When cubic IrAsSe (space group P2_13) is calculated with rev-vdW-DF2, the atomic volume is 18 Å3/atom. When tetragonal SrMg6InGa intermetallic (space group P4mm) is calculated with BLYP, the atomic volume is 26 Å3/atom.